Relaxed structures from a DFT study of an O vacancy near the interface of amorphous Al2O3 on ZnO(11-20)

They can include metastable forms and reference structures, such as a clean host or a free molecule. Learned potentials proposed many of the starting structures, and made any amorphous part.

A periodic cell (Al100O277Zn128, charge +1, net moment 1 μB), relaxed in HSE06:
505
Lattice="11.2082 10.4233 0 -11.2082 10.4233 0 0 0 24.4161" pbc="T T T"
Zn -3.661 13.133 0.233
Zn 7.56 13.136 0.263
O -7.255 7.171 0.487
O 3.955 7.175 0.5
O -1.549 1.764 0.568
Zn 3.855 5.168 0.597
O 7.56 10.037 0.636
O -3.643 10.051 0.577
Zn -1.646 10.213 0.566
Zn 9.556 10.221 0.58
O -1.528 12.176 0.552
Zn 3.843 15.592 0.598
O -3.629 4.605 0.726
O 1.877 4.647 0.711
O -3.646 15.031 0.699
O 1.864 15.062 0.712
Zn 1.996 18.345 0.739
Zn 1.864 2.639 0.761
O -1.719 7.297 0.797
Zn -3.567 7.929 0.795
Zn 2.003 7.928 0.759
Zn 7.631 7.926 0.822
O -9.2 9.819 0.809
O 2.012 9.825 0.821
O -7.42 12.52 0.815
O 3.783 12.523 0.834
Zn 1.858 13.059 0.766
O -1.739 17.704 0.788
Zn -1.874 5.263 0.89
Zn -7.458 10.506 0.904
Zn 3.752 10.511 0.94
Zn -1.886 15.673 0.886
Zn -6.374 7.819 2.244
O -4.487 12.512 2.193
O 6.714 12.511 2.221
Zn -0.86 12.951 2.242
Zn -0.86 2.538 2.253
O -0.795 4.54 2.349
O 4.731 4.659 2.28
Zn -4.56 5.209 2.261
O -4.516 7.214 2.339
Zn 4.83 7.818 2.268
O -6.336 9.811 2.324
O -0.824 9.788 2.33
O 10.381 9.784 2.337
Zn -10.171 10.414 2.345
Zn -4.476 10.557 2.292
Zn 6.722 10.562 2.339
O -0.802 14.956 2.339
O 4.731 15.083 2.277
Zn -4.559 15.624 2.254
O 1.044 1.986 2.365
Zn 1.045 5.238 2.442
O 1.13 7.194 2.416
O 6.683 7.205 2.358
Zn -0.728 7.83 2.407
O 4.865 9.81 2.363
Zn 1.04 10.413 2.361
O 1.045 12.407 2.371
Zn -6.33 13.11 2.382
Zn 4.873 13.113 2.404
Zn 1.038 15.659 2.44
O 1.121 17.615 2.402
Zn -0.737 18.247 2.393
O -1.728 1.973 3.928
O -3.617 4.608 3.931
O -7.294 7.217 3.897
O 3.915 7.22 3.924
O -3.595 9.805 3.901
O 7.609 9.796 3.933
O -7.304 12.404 3.942
O -1.727 12.395 3.919
Zn -3.593 13.048 3.857
Zn 7.615 13.057 3.873
O -3.621 15.025 3.925
Zn 2.023 2.582 3.974
O 2.021 4.567 3.992
Zn -1.741 5.181 3.982
Zn 3.876 5.237 3.954
O -1.711 7.167 3.983
Zn -3.584 7.816 3.96
Zn 2.044 7.843 4.02
Zn 7.621 7.807 3.974
O -9.184 9.817 3.984
O 2.025 9.816 4.003
Zn -7.303 10.414 3.954
Zn -1.723 10.413 3.962
Zn 3.904 10.41 4.005
Zn 9.479 10.414 3.962
O 3.904 12.399 3.965
Zn 2.023 13.002 3.979
O 2.02 14.988 3.986
Zn -1.743 15.596 3.975
Zn 3.875 15.659 3.953
O -1.716 17.583 3.974
Zn 2.043 18.266 4
O -4.499 12.393 5.516
O 6.708 12.386 5.525
Zn -0.778 12.989 5.545
O 1.095 1.962 5.604
Zn -0.78 2.573 5.551
O -0.779 4.555 5.588
O 4.81 4.584 5.57
Zn -4.52 5.202 5.556
Zn 1.089 5.184 5.62
O -4.504 7.183 5.59
O 1.109 7.169 5.629
O 6.698 7.176 5.602
Zn -6.372 7.802 5.552
Zn -0.769 7.79 5.594
Zn 4.833 7.802 5.583
O -6.372 9.782 5.567
O -0.781 9.774 5.589
O 4.828 9.783 5.633
O 10.42 9.77 5.587
Zn -10.125 10.404 5.6
Zn -4.498 10.408 5.55
Zn 1.093 10.399 5.629
Zn 6.702 10.405 5.572
O 1.098 12.38 5.607
Zn -6.369 13.02 5.566
Zn 4.836 13.008 5.594
O -0.779 14.973 5.578
O 4.814 14.996 5.564
Zn -4.52 15.617 5.555
Zn 1.089 15.603 5.613
O 1.104 17.588 5.606
Zn -0.772 18.207 5.583
Zn -3.556 12.978 7.143
Zn 7.651 12.985 7.141
O -1.686 1.928 7.195
Zn 2.041 2.572 7.223
O -3.57 4.541 7.158
O 2.032 4.554 7.234
Zn -1.696 5.161 7.226
Zn 3.898 5.186 7.212
O -1.692 7.144 7.215
O -7.297 7.153 7.183
O 3.922 7.173 7.23
Zn -3.562 7.784 7.212
Zn 7.642 7.765 7.22
O 7.633 9.747 7.194
O -9.185 9.76 7.214
O -3.568 9.763 7.173
O 2.036 9.758 7.246
Zn -7.311 10.395 7.182
Zn -1.692 10.367 7.244
Zn 9.505 10.369 7.23
O -7.295 12.378 7.184
O -1.685 12.351 7.185
O 3.92 12.36 7.22
Zn 2.046 12.981 7.225
O -3.576 14.964 7.163
O 2.031 14.963 7.224
Zn -1.699 15.571 7.216
Zn 3.898 15.593 7.204
O -1.698 17.558 7.203
Zn 2.041 18.2 7.226
Zn 2.042 7.777 7.252
Zn 3.91 10.377 7.282
Zn -0.735 2.525 8.808
O -0.753 4.503 8.841
O 4.824 4.558 8.843
Zn -4.515 5.165 8.758
O -4.495 7.14 8.846
Zn -6.361 7.778 8.803
Zn -0.735 7.755 8.817
O -6.38 9.754 8.794
Zn 6.709 10.345 8.813
Zn -10.12 10.377 8.831
Zn -4.496 10.361 8.811
O -4.471 12.349 8.783
O 6.74 12.324 8.774
Zn -0.738 12.932 8.805
Zn -6.337 12.993 8.791
Zn 4.868 12.955 8.839
O -0.761 14.918 8.831
O 4.83 14.943 8.83
Zn -4.508 15.579 8.774
Zn -0.745 18.167 8.8
O 1.142 1.937 8.874
Zn 1.117 5.134 8.88
O 1.141 7.123 8.895
O 6.719 7.141 8.869
Zn 4.85 7.782 8.861
O -0.754 9.734 8.878
O 10.428 9.726 8.871
O 4.829 9.764 8.946
Zn 1.118 10.363 8.882
O 1.146 12.349 8.872
Zn 1.106 15.55 8.859
O 1.123 17.539 8.86
O -3.56 4.509 10.332
Zn 7.725 12.968 10.325
O -1.634 1.834 10.449
O -7.264 7.118 10.432
O -1.675 7.072 10.401
O -9.225 9.716 10.438
O -3.547 9.684 10.391
O 7.661 9.663 10.427
Zn -7.347 10.373 10.397
O -1.64 12.26 10.433
O -7.232 12.36 10.412
Zn -3.501 12.95 10.374
O -3.575 14.943 10.367
O -1.668 17.484 10.4
Zn 2.085 18.175 10.445
Zn 2.109 2.531 10.503
O 2.056 4.53 10.507
Zn -1.681 5.089 10.484
Zn 3.926 5.174 10.485
O 3.996 7.167 10.531
Zn -3.543 7.715 10.47
Zn 2.102 7.747 10.486
Zn 7.673 7.68 10.486
O 2.043 9.714 10.486
Zn 9.539 10.272 10.546
O 3.983 12.327 10.481
Zn 2.112 12.948 10.48
O 2.034 14.943 10.491
Zn -1.687 15.484 10.477
Zn 3.906 15.561 10.45
Zn -1.673 10.26 10.57
Zn 3.904 10.339 10.635
Zn -0.577 2.373 12.012
Zn -4.439 5.086 12.008
O -6.334 9.723 11.951
Zn 6.705 10.289 11.965
O -4.422 12.264 12.029
O 6.777 12.295 11.969
Zn -0.606 12.795 12.012
Zn -0.756 18.007 12.037
O -0.7 4.337 12.075
Zn -0.768 7.603 12.052
Zn -6.358 7.737 12.088
Zn -4.439 10.219 12.092
O 1.293 12.217 12.149
Zn -6.319 12.928 12.075
O -0.706 14.775 12.076
O 4.858 14.937 12.125
O -6.304 14.967 12.141
Zn -4.401 15.585 12.062
O 1.28 1.761 12.162
Zn 1.147 5.073 12.211
O -4.492 7.062 12.226
O 1.182 7.127 12.21
Zn 4.881 7.793 12.223
O -0.749 9.57 12.247
Zn -10.095 10.221 12.176
Zn 1.13 10.231 12.199
Zn 4.844 12.898 12.156
Zn 1.126 15.521 12.184
O 1.18 17.577 12.196
O 6.802 7.182 12.316
O -0.882 19.984 12.288
O 4.886 9.79 12.368
O -3.216 4.137 13.142
O -1.978 6.509 13.181
O -3.21 9.248 13.249
O -8.612 9.403 13.228
O -3.213 14.575 13.158
O -1.963 16.953 13.22
O 2.561 9.38 13.3
O 2.445 4.168 13.431
O 3.681 6.768 13.422
O 9.265 11.947 13.445
O -7.485 12.032 13.361
O -1.914 11.985 13.392
Al -3.462 12.882 13.412
Al 7.743 12.878 13.353
O 2.411 14.637 13.422
O 3.682 17.219 13.408
Al -7.113 10.316 13.534
O 3.694 12.055 13.511
Al -1.554 4.827 13.635
Al 3.986 5.03 13.64
Al -3.369 7.524 13.601
Al 2.195 7.706 13.583
O 7.683 9.532 13.572
Al 3.965 15.477 13.624
Al 2.198 18.172 13.577
Al 7.933 7.632 13.72
Al 2.123 12.864 13.723
Al -1.555 15.235 13.655
Al 2.181 2.365 13.801
Al -1.677 9.876 13.976
Al 9.516 9.989 13.992
Al 3.866 10.366 14.031
O 0.18 5.559 14.349
O 0.56 2.868 14.358
O 0.529 13.298 14.363
O 0.158 15.994 14.355
O -5.723 9.998 14.479
O -0.166 0.261 14.625
O -0.123 10.651 14.595
O 6.687 12.303 14.646
Al -0.857 12.343 14.836
O -4.476 12.427 14.772
Al -0.834 1.969 14.852
O 4.911 14.641 14.854
O -6.269 14.68 14.906
O -1.594 18.762 14.855
O -1.455 8.29 14.964
Al 6.913 10.529 14.991
O 1.158 18.557 15.011
O -1.688 3.713 15.076
O 1.251 8.069 15.091
O -1.709 14.118 15.096
Al -0.3 17.528 15.095
Al 1.307 4.363 15.231
Al -0.216 7.057 15.18
O -3.777 7.097 15.261
O 7.413 7.206 15.325
O 5.231 10.041 15.269
Al 1.275 14.813 15.252
Al -4.424 10.692 15.352
O -2.644 10.517 15.5
O 2.546 10.698 15.57
O -8.771 10.813 15.619
O 2.536 2.961 15.739
O 2.747 5.513 15.694
Al 0.999 9.818 15.657
Al -10.213 9.873 15.679
O 8.507 10.511 15.695
O 2.767 15.971 15.697
O 2.48 13.402 15.762
Al 6.056 13.496 15.85
Al -5.094 13.608 15.93
O 4.844 7.548 16.079
Al 3.764 4.137 16.286
O -6.254 7.649 16.321
Al 3.757 14.575 16.267
O -4.361 4.647 16.38
O -4.334 15.202 16.43
Al -4.954 6.375 16.467
Al 6.22 6.439 16.468
Al -2.456 7.565 16.459
O -0.992 1.877 16.624
O -0.996 12.237 16.616
O -0.991 17.05 16.643
Al -2.478 18.047 16.554
Al -1.108 3.632 16.738
O -0.97 6.544 16.691
O 0.456 4.41 16.845
Al -8.053 11.908 16.83
Al 3.145 11.955 16.792
Al -1.131 13.99 16.752
O 0.407 14.836 16.847
Al 3.433 6.717 16.905
O 4.606 13.102 16.886
Al 4.894 9.177 17.033
O -4.862 10.375 17.028
O -6.571 13.122 16.968
Al 3.458 17.168 16.986
Al -1.699 10.581 17.068
Al 9.561 10.675 17.131
O 0.011 9.78 17.19
O 7.109 12.748 17.244
O 0.006 20.255 17.188
O -3.976 12.935 17.289
O 4.589 5.409 17.483
O 4.615 15.807 17.458
Al -6.178 9.085 17.583
O 1.8 6.843 17.721
O -3.826 6.907 17.75
O -2.342 8.882 17.663
O 4.002 10.567 17.708
O 1.744 17.255 17.689
O 7.304 7.072 17.762
O 9.056 8.885 17.812
O 6.496 9.759 17.811
O -7.295 10.453 17.788
Al -3.759 3.97 17.853
Al -3.708 14.553 17.909
Al 0.259 5.941 17.978
Al 0.206 16.351 17.964
O -2.051 4.224 18.108
O -1.987 14.747 18.118
O 3.965 8.025 18.228
Al -4.187 11.499 18.252
O -7.326 7.894 18.424
Al 7.029 11.42 18.364
O -9.037 12.032 18.411
O 2.172 12.01 18.372
O -2.5 11.139 18.629
O 8.736 11.186 18.673
O 2.815 4.164 18.846
Al -3.538 8.262 18.844
Al 7.561 8.505 18.787
Al -0.019 9.051 18.826
O 2.831 14.563 18.811
Al -0.221 19.432 18.782
Al 4.555 4.444 19.003
Al 4.551 14.892 19.01
Al 1.362 3.052 19.12
O -0.445 7.332 19.103
Al 2.505 7.703 19.099
O -5.04 9.177 19.136
Al -8.401 10.533 19.145
Al 2.938 10.568 19.106
Al 1.369 13.461 19.091
O -0.488 17.687 19.13
Al 2.329 18.106 19.121
O -4.893 14.522 19.212
O 6.3 14.462 19.189
O 0.389 4.746 19.349
O -9.625 9.25 19.27
O 1.732 9.266 19.265
O -0.287 2.378 19.443
O -0.291 12.803 19.39
O 0.435 15.153 19.368
Al -1.217 3.933 19.727
Al -1.191 14.368 19.731
O -4.902 11.873 19.932
O 6.317 11.892 20.004
Al -1.485 11.677 20.072
Al 9.733 11.68 20.141
O 10.397 9.936 20.199
O -0.742 9.957 20.167
O -2.539 2.78 20.322
O -2.538 13.201 20.277
O 2.293 6.675 20.437
O 8.079 7.846 20.396
O -3.02 7.776 20.453
Al -5.51 10.26 20.466
Al -4.208 13.514 20.549
O 2.195 17.073 20.454
Al -1.378 6.987 20.596
O -7.307 10.302 20.619
O 3.943 10.332 20.63
Al 5.742 10.296 20.574
Al 7.005 13.539 20.576
Al 2.352 15.25 20.632
Al -1.48 17.435 20.616
O 4.261 4.726 20.743
Al 2.41 4.83 20.653
O 4.232 15.175 20.736
O -1.713 5.254 20.847
O 1.847 13.469 20.844
O -1.733 15.677 20.835
O 1.837 3.077 20.873
O -0.139 7.643 21.73
O -0.184 18.086 21.737
O -4.316 4.406 21.787
O -4.564 9.65 21.825
O -4.305 14.801 21.786
O 6.701 9.699 21.913
Al -0.297 9.938 21.938
O -1.071 11.588 21.949
Al -0.307 20.328 21.946
O -1.062 1.158 21.986
O -9.813 10.597 22.014
O 1.406 10.604 22.032
Al 5.321 5.09 22.088
O -5.737 6.851 22.116
O 5.472 6.853 22.12
Al 1.643 7.127 22.088
Al -4.092 7.794 22.084
Al 7.107 7.823 22.066
Al 5.297 15.517 22.085
Al 1.602 17.531 22.098
Al 1.673 1.974 22.184
Al 1.688 12.404 22.182
O 1.862 5.316 22.318
Al -8.067 10.112 22.309
Al 3.154 10.126 22.331
O 1.836 15.707 22.323
Al -2.521 15.376 22.442
Al -2.514 4.967 22.456
O -8.267 8.276 22.504
O 2.968 8.295 22.503
O -2.707 6.803 22.733
O -7.883 11.996 22.695
O 3.338 12.002 22.706
O -2.691 17.247 22.652
O -2.388 3.335 23.079
O -2.392 13.741 23.067
Al -1.073 12.692 23.337
Al -1.073 2.279 23.357
Al -6.62 7.926 23.38
Al 4.601 7.928 23.399
O -1.016 9.23 23.413
O -1.021 19.656 23.443
O 0.692 2.753 23.473
Al -0.955 7.379 23.515
O -6.683 9.809 23.546
O 0.691 13.182 23.459
O -6.564 14.597 23.47
O 4.639 14.597 23.473
O -0.899 15.765 23.541
Al -0.97 17.804 23.509
O -0.871 5.352 23.55
O 4.535 9.816 23.576
Al -4.838 10.156 23.593
O -5.068 11.996 23.607
Al -6.638 12.818 23.648
Al 0.88 5.143 23.734
Al 6.378 10.162 23.662
O 6.145 12.002 23.66
Al 4.576 12.824 23.674
Al 0.855 15.538 23.733
O -4.805 8.244 23.78
O 6.407 8.233 23.796
O 0.909 7.021 23.871
O 0.885 17.424 23.871
